[HSE06+D3] IBr in Cmcm, No. 63: volume = 42 Å³/atom